| compound | symmetry | system | functional | remark | result |
|---|---|---|---|---|---|
| Si dangling bond bonded to two C atoms and one N atom near the interface between nitrided SiO2 and 4H-SiC(11-20) | - | 0.6 Å into the 4H-SiC from interface 1, total charge 0, reaction: Si-F + H2O → Si-OH + HF | RPBE + transition-state theory with a kT/h prefactor | one path at one site in one model; an end point may not be fully relaxed; the reactants have a lower arrangement; not checked against measurements | common logarithm of the forward rate coefficient in s⁻¹, with zero-point correction, at 125 °C 0.5; common logarithm of the forward rate coefficient in s⁻¹, with zero-point correction, at 400 °C 5.8 |
| amorphous HfO2 on monolayer MoS2 | - | O atom (bonded to 2 Hf at 1.99 to 2.02 Å with an angle of 153°; 1.7 Å from the defect's centre; 2.4 Å into the amorphous HfO2 from the interface) at an O vacancy (charge +2; 2.1 Å into the amorphous HfO2 from the interface) in a stack | PBEsol ΔSCF on HSE06+D3(BJ) geometries | atoms' shifts narrowly missed their lab check; one small model of the interface | final-state (screening) contribution to the O 1s binding energy shift relative to the same atom in the defect-free structure -0.14 eV |
| reaction NbCl5(g) + 11/2 Si2Cl6(g) + H2(g) → NbSi2(s) + 9 SiCl4(g) + 2 HCl(g) | - | - | ωB97M(2) with measured sublimation enthalpies and rev-vdW-DF2's formation energy of the solid | the same calculation in ωB97M-V missed its lab check | reaction enthalpy at 298 K -2.56 eV |
| C6H6 adsorbed on Si-terminated C54-TiSi2(111) | - | - | RPBE//rev-vdW-DF2 | the same calculation in rev-vdW-DF2 missed its lab check | E$_{ads}$ (negative if bound) 0.22 eV; ΔE$_{f}$ [CH$_{4}$(g)/H$_{2}$(g) reference] 7.22 eV |
| clean (110) facet of Cu | - | reaction SiMe3(NMe2) → C5H14NSi* + H* (by C-H scission; SiMe3(NMe2) = (dimethylamino)trimethylsilane), 1.08 nm² cell, gas at 10 Pa | transition-state theory on rev-vdW-DF2//r2SCAN+rVV10 | this method missed its lab check on sticking probabilities | Arrhenius E$_{a}$ of the reaction from the adsorbed state at 250 °C 0.92 eV; lg(k/s⁻¹) for the reaction starting from the adsorbed state, 250 °C 3.1; log10(k_−1/s⁻¹) for the reverse step at 250 °C 4.5; log10 of the probability of reaction per gas-surface collision at 250 °C -6.8 |
| GaN | P63mc | wurtzite structure, under a constant hydrostatic tension of 2 GPa, in shear on (0001) along [1-100], other stresses relaxed, stress and strain counted from the hydrostatic state | DFT (r2SCAN) | - | enthalpy change on shearing to 35.9% strain at constant pressure 361.5 meV per atom |
| non-crystalline In–Ga–Zn oxide with [In]:[Ga]:[Zn] = 1:3:6 | - | Zn atom (bonded to 3 O; to 4 O without the defect; 2.38 Å from the defect) at an O vacancy (charge +2; the missing O was bonded to 2 Ga and 2 Zn; nearest metals Zn at 2.4 Å, Ga at 2.4 Å, Zn at 2.5 Å, Ga at 3.0 Å and Zn at 3.1 Å) | LAK on r2SCAN geometries | such values missed their lab check; a learned potential made the glass | C_Q (e²qQ/h) of ⁶⁷Zn 62.2 MHz |
| AlN | - | vacancy on the nitrogen sublattice, net spin 1 μB at charge 0 and 0 μB at charge -1 | HSE06 + one-dimensional multiphonon theory | the spin is unsure; such values missed their lab check badly, and real capture can be far faster | direct NMP electron capture cross section, 300 K, charge state 0 4.4e-16 cm²; direct NMP electron capture cross section, 150 K, charge state 0 6.6e-16 cm²; direct NMP electron capture cross section, 450 K, charge state 0 3.2e-16 cm²; direct multiphonon rate coefficient for electron capture at room temperature into the defect with initial charge q = 0 9.3e-09 cm³/s; thermal activation energy of σ$_{n}$ near 300 K, electron capture at q = 0 -0.02 eV |
| Zn-Si co-doped h-BN-like Al$_{0.75}$Sc$_{0.25}$N (2.08% Zn, 2.08% Si of cation sites), constrained to be planar | - | stress-free, one quasi-random Al34Sc12SiZnN48 cell | DFT (r2SCAN) | not checked against measurements | cell length a 3.397 Å; cell length c 4.258 Å |
| splitting of a free TaO(NH$_{2}$)$_{2}$ molecule into neutral Ta(NH$_{2}$)$_{2}$ and O fragments | - | - | ωB97M-V//ωB97X-D3(BJ) | not checked against measurements | BDE at 0 K 8.09 eV |
| non-crystalline In–Ga–Zn oxide with [In]:[Ga]:[Zn] = 10:1:1 | - | O atom (bonded to 4 In at 2.16 to 2.29 Å), defect-free, quenched sample 2 | DFT (r2SCAN) | such values missed their lab check; a learned potential made the glass | ¹⁷O quadrupolar coupling constant C_Q -3.38 MHz; asymmetry η$_{Q}$ of the quadrupole coupling tensor 0.70 |
| monoclinic ZrO2 | P21/c | Ti on Zr's site, charge +2, spin 1, about C1 symmetry, nucleus: Ti with 7 O at 1.89 to 2.17 Å, part of the defect, 2.11 Å from the atom with the most spin | r2SCAN on HSE06 geometries | transition-metal guests' couplings missed their lab check; a lower, rearranged state exists; the orbital term is left out, and may be large; in a test radical the isotropic part was over 25% off the all-electron value | titanium-47 axial hyperfine parameter b, defined by A∥ = a + 2b -0.07 MHz |
| clean (110) facet of W | - | Mo(CO)6 adsorbed on a full inhibitor layer of 2,2,6,6-tetramethyl-3,5-heptanedione (enol) (bound by Hthd → C11H19O2* + ½ H2; 1.3 per nm²), less one molecule per cell,, 1.48 nm² cell, gas at 10 Pa | transition-state theory on optB88-vdW//r2SCAN+rVV10 | not checked against measurements; the adsorbed molecule has taken so much charge that it has all but reacted; with estimated vibrations | log10 of the fractional coverage of physisorbed or chemisorbed intact molecules in equilibrium with the gas at 250 °C, not counting reactions 0.0 |
| a-Al$_{2}$O$_{3}$ with a surface OH coverage of 7.2 per nm² | - | tetrakis(dimethylamido)hafnium adsorbed on a full inhibitor layer of acetylacetone (enol) (bound by Hacac + OH* → C5H7O2* + H2O; 3.6 per nm²), 1.11 nm² cell, gas at 10 Pa | transition-state theory on ωB97M-V//r2SCAN+rVV10 | not checked against measurements; one patch of a glass that a learned potential made; the slab has a lower form; with estimated vibrations | log10 of the fractional coverage of physisorbed or chemisorbed intact molecules in equilibrium with the gas at 250 °C, not counting reactions -11.1 |
| GaAs | - | interstitial oxygen atom, charge 0, C1 symmetry, local vibrational mode: the 2nd highest of 2 | PBEsol at r2SCAN's lattice | - | ω$_{harm}$ (64-site cell, 1 k-point) 420 cm⁻¹ |
| single Ir adatom at a B-type step on Ir(111) with Cu in every other edge site | - | - | r2SCAN+rVV10 | the adatom is metastable, as it's lower once it enters or rearranges the surface; the added element's arrangement is assumed | minimum Ir distance at the step's foot 2.49 Å; Bader charge at the step's foot -0.11 e; unsigned Hirshfeld atomic spin moment at the foot of the step 0.49 μB |
| otherwise H-terminated Si(001)-(2×1) | - | reaction SiH2Cl2(g) → SiHCl2* + H* (dissociative adsorption) at the two atoms of one dimer (bare Si and bare Si), 2.36 nm² cell | transition-state theory on RPBE//r2SCAN+rVV10 | r2SCAN+rVV10 missed its lab check on barriers | log10(rate/s⁻¹) per free site from the gas at 1 Torr, 400 °C -2.1; log10(rate/s⁻¹) per free site from the gas at 1 Torr, 600 °C -1.2; log10(rate/s⁻¹) per free site from the gas at 1 Torr, 800 °C -0.7; log10(rate/s⁻¹) per free site from the gas at 1 Torr, 1000 °C -0.3 |
| ligand-exchange pathway from MoCl$_{4}$ + BH$_{3}$ to MoHCl$_{3}$ + BH$_{2}$Cl in the gas phase | - | - | ωB97X-D3(BJ) | - | reaction entropy change ΔS at 298 K and a pressure of 1 bar 26.9 J/(mol K); reaction zero-point energy change ΔE$_{ZPE}$ 1.2 kJ mol⁻¹ |
| amorphous SiO2 with 4.1 OH per nm² | - | reaction O-H* + SiH3(NSi2H6) → O-SiH3* + disilazane, 1.45 nm² cell, gas at 10 Pa | transition-state theory on ωB97M-V//r2SCAN+rVV10 | r2SCAN+rVV10 missed its lab check on sticking probabilities; one patch of a glass that a learned potential made; the slab has a lower form | Arrhenius E$_{a}$ of the reaction from the adsorbed state at 250 °C 0.62 eV; lg(k/s⁻¹) for the reaction starting from the adsorbed state, 250 °C 5.1; log10(k_−1/s⁻¹) for the reverse step at 250 °C 1.1; log10 of the probability of reaction per gas-surface collision at 250 °C -5.9 |
| splitting of a free SiHCl molecule into neutral SiH and Cl fragments | - | - | B2GP-PLYP-D3(BJ)//ωB97X-D3(BJ) | not checked against measurements | BDE at 0 K 4.35 eV |
| gas-phase oxidative addition of Si$_{2}$H$_{6}$ to Rh(CH$_{2}$CHCH$_{2}$)(CO) to form Rh(CH$_{2}$CHCH$_{2}$)(SiH$_{3}$)$_{2}$(CO) | - | - | ωB97X-D3(BJ) | - | entropy of activation at 298 K and 1 bar (singlet pathway, from separated reactants) -184.4 J/(mol K); ΔZPE‡ (singlet, relative to separated reactants) 6.3 kJ mol⁻¹ |
| amorphous indium-zinc oxide (1:5 In:Zn) | - | O atom (bonded to 4 Zn; 3.47 Å from the defect) at an O vacancy (charge +2; the missing O was bonded to 4 Zn; nearest metals Zn at 2.0 Å, Zn at 2.4 Å, Zn at 2.4 Å, Zn at 2.5 Å and Zn at 3.2 Å) | LAK on r2SCAN geometries | such values missed their lab check; a learned potential made the glass; includes a lasting rearrangement of the glass | ¹⁷O quadrupolar coupling constant C_Q 1.76 MHz |
| clean (0001) facet of Ru | - | reaction HfCp(NMe2)3 → Hf(C5H5)(NMe2)2* + NMe2* (HfCp(NMe2)3 = (cyclopentadienyl)tris(dimethylamido)hafnium) at a full inhibitor layer of 2,2,6,6-tetramethyl-3,5-heptanedione (enol) (bound by Hthd → C11H19O2* + ½ H2; 1.9 per nm²), 1.57 nm² cell, gas at 10 Pa | transition-state theory on rev-vdW-DF2//r2SCAN+rVV10 | not checked against measurements; from a constrained structure, not a true saddle; the inhibitors move aside, over an unknown barrier; with estimated vibrations | lg(k/s⁻¹) for the reaction starting from the adsorbed state, 250 °C -35.0 |
| Y/Nb co-substituted ZrO$_{2}$ (monoclinic, P21/c) with cation fractions of 6.25% and 6.25%, respectively | - | clamped to the polar phase's (001) plane at +2% biaxial strain, in its own lowest orientation, one quasi-random Zr28Y2Nb2O64 cell | r2SCAN+rVV10 | - | effective coordination number (ECN) of O 3.4; average bond length of O 2.139 Å |
| Si(OH)$_{3}$-OGe(OH)$_{3}$ + H$_{3}$O⁺ acid hydrolysis reaction (aqueous, Si-O cleavage, SiGe oxide cluster model) | - | 3 further explicit waters, etchant at 1 mol/L, associative path | ωB97M-V/SMD//B3LYP-D4 | this method missed its lab check; probably too high, as the hydronium must stay beside the bond | product complex (PC) electronic energy relative to infinitely separated reactants -38.3 kJ mol⁻¹ |
| isolated Pt adatom on Pd(111) | - | - | transition-state theory on RPBE with PBEsol's prefactor | the same calculation in r2SCAN+rVV10 missed its lab check on barriers; the slab's magnetism may be an artefact; only a scale, as the barrier is under 3 kT | per-path rate constant for hopping in the lowest-barrier direction at 400 °C 1.8e+11 s⁻¹ |
| gas-phase reaction InH2(NiPr2) → InH + HNiPr2 | - | - | PBE0-D3(BJ) | - | transition-state imaginary wavenumber (magnitude) 1242 cm⁻¹; In-H distance of the breaking bond at the TS 1.764 Å; In-N distance of the breaking bond at the TS 2.266 Å; interatomic distance between nitrogen and hydrogen in the transition state, for the bond that forms 1.707 Å |
| tetragonal (P42/nmc) HfO$_{2}$:Sc with Sc at a cation-site fraction of 12.5% and compensating V_O at an O-site fraction of 3.12% | - | clamped to the polar phase's (001) plane at -2% biaxial strain, in its own lowest orientation, one quasi-random Hf28Sc4O62 cell | r2SCAN+rVV10 | not checked against measurements; the tetragonal cell is distorted, and is tetragonal only on average | calculated band gap E$_{g}$ (counting any defect levels) 4.8 eV |
| amorphous InGaZnO4 of low density (5.24 g/cm³) | - | Zn atom (bonded to 4 O; 3.56 Å from the defect) at interstitial H (charge +1; as a hydroxyl; nearest metals In at 2.6 Å, Zn at 2.6 Å, Ga at 2.7 Å, In at 2.8 Å and Zn at 2.8 Å) | DFT (r2SCAN) | such values missed their lab check; a learned potential made the glass | C_Q (e²qQ/h) of ⁶⁷Zn 26.6 MHz; asymmetry η$_{Q}$ of the quadrupole coupling tensor 0.54 |
| non-crystalline In–Ga–Zn oxide with [In]:[Ga]:[Zn] = 3:2:1 | - | O atom (bonded to 2 In and 1 Ga at 1.87 to 2.21 Å), defect-free, quenched sample 2 | DFT (r2SCAN) | such values missed their lab check; a learned potential made the glass | ¹⁷O quadrupolar coupling constant C_Q 3.86 MHz; asymmetry η$_{Q}$ of the quadrupole coupling tensor 0.51 |
| an extra Be atom in amorphous Si3N4 | - | charge +1, Fermi level at mid-gap, mean over cells' lowest sites | HSE06 on r2SCAN geometries | not checked against measurements; a learned potential made the glass; the guest binds to a flaw of the glass in some cells; charge or spin leaves the guest in some cells | E$_{sol}$ (ref. free Be atom) -4.13 eV |
| bixbyite In2O3 | Ia-3 | Cu on In's site, on the In site with 6 O neighbours at a mean 2.18 Å, net spin 3 μB at charge +1 and 2 μB at charge 0 | DD-r2SCAN | the spin is unsure; the host also self-traps holes; from an extrapolated curve; such barriers missed their lab check, and real ones can be far lower | classical hole-capture energy barrier from the crossing of the configuration-coordinate curves, initial charge 0 0.00 eV; Marcus barrier height for hole trapping at the defect with charge 0 0.01 eV |